compound; symmetry; system; functional; electron work function [eV]
monoclinic Sc3Te4(110); C2/m, No. 12; 3.9 Å film; SOGGA; 4.0